Calculated properties

HfZr3O8 (space group I-42m)
functional: DFT-PBE
cell volume per atom: 11.5 Å^3/atom